crystal, space group, system, functional, remark, isotropic hyperfine constant a_iso of rhodium-103 [MHz], anisotropic ¹⁰³Rh hyperfine constant b (A∥ = a + 2b) [MHz]
bixbyite indium oxide, Ia-3, "rhodium substitutional on indium, charge +1, spin 1/2, on the In site with 6 O at a mean 2.18 Å, about Ci symmetry, nucleus: Rh with 6 O at 1.99 to 2.05 Å, part of the defect and with the most spin", r²SCAN on HSE06 geometries, "transition-metal guests' couplings missed their lab check; the orbital term is left out, and may be large", 41.0, 21.4
rutile TiO2, P42/mnm, "Rh on Ti's site, charge 0, spin 1/2, about C2h symmetry, nucleus: Rh with 6 O at 1.95 to 2.00 Å, part of the defect and with the most spin", PBEsol on HSE06 geometries, "transition-metal guests' couplings missed their lab check; the orbital term is left out, and may be large", 21.7, 18.0